Within r²SCAN, triclinic HgTeS3 (space group P-1) is found to have a volume per atom of 26 Å^3/atom.
rhombohedral BiGeTe3 (space group R3m) was studied in r2SCAN+rVV10, where its net spin moment equals 0.0 μB per atom.
Within r2SCAN+U, orthorhombic YNiO(BO3) (space group Pnma) is found to have a volume per atom of 11 Å^3/atom.
ZnAl2SnAs4 (space group I-42m) (light: sun, lifetime: 1, gap: HSE06, bands: hse06) was studied in HSE06, with r2SCAN's spin-orbit correction, where its theoretical band-gap energy (Eg) in the PV cell equals 1.52 eV.